First-principles data

## α-Al2O3, Mg–H complex (Mg_Al–H_i), N↑ − N↓ equivalent to 0 μB at q = 0 and 1 μB at q = -1, higher-lying local minimum at q = 0
HSE06 results
remark: one charge is never the lowest (negative U); one vibration describes it poorly; from an extrapolated curve; such values missed their lab check
mean number of phonons emitted (Huang–Rhys factor) on relaxing in charge state -1 from the charge 0 geometry: 61

## wurtzite AlN (P63mc), Sc on Al's site next to interstitial H, net spin 0 μB at charge +1 and 1 μB at charge 0, in a metastable form at charge +1
HISS results
remark: one charge is never the lowest (negative U); one vibration describes it poorly; such values missed their lab check
mean number of phonons emitted (Huang–Rhys factor) on relaxing in charge state +1 from the charge 0 geometry: 20
effective phonon frequency ħΩ for charge state +1 in the +1/0 configuration coordinate diagram: 217 meV
mean number of phonons emitted (Huang–Rhys factor) on relaxing in charge state 0 from the charge +1 geometry: 27
effective phonon frequency ħΩ for charge state 0 in the +1/0 configuration coordinate diagram: 51 meV
FWHM at 0 K of the luminescence from electron capture by a centre of charge +1: 0.44 eV

## α-quartz SiO2, C–K complex (C_O–K_i), N↑ − N↓ equivalent to 1 μB at q = +2 and 2 μB at q = +1, higher-lying local minimum at q = +1
DD-r2SCAN results
remark: it has rearranged away from the named sites; one vibration describes it poorly; such values missed their lab check
mean number of phonons emitted (Huang–Rhys factor) on relaxing in charge state +2 from the charge +1 geometry: 47
effective phonon frequency ħΩ for charge state +2 in the +2/+1 configuration coordinate diagram: 46 meV
mean number of phonons emitted (Huang–Rhys factor) on relaxing in charge state +1 from the charge +2 geometry: 250
effective phonon frequency ħΩ for charge state +1 in the +2/+1 configuration coordinate diagram: 20 meV
FWHM at 0 K of the luminescence from electron capture by a centre of charge +2: 0.73 eV

## Si, Bi–Sb complex (Bi_Si–Sb_Si), net magnetization 1 μB (q = +1), 0 μB (q = 0)
DD-r2SCAN results
remark: it has rearranged away from the named sites; the pair isn't bound at some charges; one vibration describes it poorly; such values missed their lab check
mean number of phonons emitted (Huang–Rhys factor) on relaxing in charge state +1 from the charge 0 geometry: 50
effective phonon frequency ħΩ for charge state +1 in the +1/0 configuration coordinate diagram: 8 meV
effective phonon frequency ħΩ for charge state 0 in the +1/0 configuration coordinate diagram: 8 meV
spectral width of the emission at T = 0 K (h⁺ capture, initial q = 0): 0.11 eV

## zinc-blende GaAs (F-43m), O on As's site next to a vacancy of As, net spin 0 μB at charge +2 and 1 μB at charge +1, in a metastable form at charge +2
r2SCAN results
remark: one charge is never the lowest (negative U); one vibration describes it poorly; such values missed their lab check
mean number of phonons emitted (Huang–Rhys factor) on relaxing in charge state +2 from the charge +1 geometry: 43
effective phonon frequency ħΩ for charge state +2 in the +2/+1 configuration coordinate diagram: 10 meV
mean number of phonons emitted (Huang–Rhys factor) on relaxing in charge state +1 from the charge +2 geometry: 44
effective phonon frequency ħΩ for charge state +1 in the +2/+1 configuration coordinate diagram: 9 meV
FWHM at 0 K of the luminescence from electron capture by a centre of charge +2: 0.12 eV

## baddeleyite-type HfO2, C–Si complex (C_O–Si_Hf), at the O site with 4 Hf neighbors (average distance 2.20 Å), spin moment 0 μB in the 0 charge state and 1 μB in the -1 charge state
HISS results
remark: it has rearranged away from the named sites; one charge is never the lowest (negative U); a lower electronic state was found; one vibration describes it poorly; from an extrapolated curve; such values missed their lab check
mean number of phonons emitted (Huang–Rhys factor) on relaxing in charge state -1 from the charge 0 geometry: 81

## A-type La2O3, Sn replacing La (Sn_La), N↑ − N↓ equivalent to 0 μB at q = +1 and 1 μB at q = 0, higher-lying local minimum at q = 0
HSE06 results
remark: one charge is never the lowest (negative U); one vibration describes it poorly; such values missed their lab check
mean number of phonons emitted (Huang–Rhys factor) on relaxing in charge state +1 from the charge 0 geometry: 66
effective phonon frequency ħΩ for charge state +1 in the +1/0 configuration coordinate diagram: 31 meV
effective phonon frequency ħΩ for charge state 0 in the +1/0 configuration coordinate diagram: 21 meV

## β-Si3N4, C–C complex (C_Si–C_Si), N↑ − N↓ equivalent to 0 μB at q = -2 and 1 μB at q = -3, higher-lying local minimum at q = -2
r2SCAN results
remark: it has rearranged away from the named sites; one charge is never the lowest (negative U); one vibration describes it poorly; such values missed their lab check
mean number of phonons emitted (Huang–Rhys factor) on relaxing in charge state -2 from the charge -3 geometry: 20
effective phonon frequency ħΩ for charge state -2 in the -2/-3 configuration coordinate diagram: 57 meV
mean number of phonons emitted (Huang–Rhys factor) on relaxing in charge state -3 from the charge -2 geometry: 39
effective phonon frequency ħΩ for charge state -3 in the -2/-3 configuration coordinate diagram: 57 meV
spectral width of the emission at T = 0 K (h⁺ capture, initial q = -3): 0.42 eV